With HSE06, we obtain for the neutral tantalum vacancy (VTa) (site 1 of 2) in CrTiTaC3 in Cm, No. 8 (24-atom supercell) a N(E) within ~0.4 eV of E_F of 0.230 states/eV per atom, a spin polarization around the Fermi energy of -13.99 %, a total spin moment m_s of the cell of 0.121 Bohr magnetons and a largest atomic spin magnetic moment of 1.810 Bohr magnetons.